Computed values

compound & symmetry & case & method & remark & result & lab value \\
\hline
BaGeSi₃O₉ & P-6c2 & - & DFT-r2SCAN & - & atomic volume 12.9 A^3/atom & - \\
Sr₃Zn₂O₄Cl₂ & I4/mmm & - & DFT-r2SCAN & - & E_f -2.42 eV per atom & - \\
Mn2Ni3Sn2 & P-4m2 & (111) surface & learned potential, on a structure that it relaxed and DFT didn't & - & E_ads(H) from an ML potential on its own relaxed geometry without DFT relaxation -0.66 eV & - \\
TmH₂ & Fm-3m & - & DFT-r2SCAN & 4f moments left out & magnetic moment per atom 0.00 Bohr magnetons per atom & - \\
ZrNF & Fdd2 & - & DFT-r2SCAN & - & E_f -2.81 eV per atom & - \\
tetragonal BiOCl & P4/nmm & - & r2SCAN+rVV10 & - & crystallographic density Dx 7.76 g cm⁻³; formation energy with respect to competing phases -121 meV atom⁻¹; E_coh per atom 3.74 eV per atom & density = 7.72 g/cm³ (bismoclite) \\
CaY₂CF₄ & R-3m & - & DFT-HSE06 & - & magnetic moment per atom 0.00 Bohr magnetons per atom & - \\
CsZrNi₂P₂ & P-3m1 & - & DFT-r2SCAN & - & crystallographic density Dx 5.69 g cm⁻³; formation energy with respect to competing phases 85 meV atom⁻¹; E_coh per atom 4.56 eV per atom; electronic DOS g(EF) 0.42 per eV per atom & - \\
CsPt₅GaTe₂ & P4/mmm & - & r2SCAN+rVV10 & - & magnetic moment per atom 0.00 Bohr magnetons per atom & - \\
Ge₃Si₂Te₅ & Cm & - & r2SCAN+D4 & - & E_exf per unit area 21.2 meV Å⁻²; exfoliation energy without dispersion correction 10.4 meV Å⁻² & - \\
V₆Au₂Al₂C₃ & P-3m1 & - & DFT-r2SCAN & - & magnetic moment per atom 0.00 Bohr magnetons per atom & - \\
Ca₂MgSb₂ & Pnma & - & DFT-HSE06 & - & computed band gap 0.83 eV & - \\